{"compound": "N–Nb pair (3-fold coordinated N) in 2-nm-thick HfO2 on top of 1.17-nm-thick SiO2 with a dipole potential step of +0.2 V", "method": "PBEsol", "equivalent oxide thickness (EOT) [nm]": 1.62}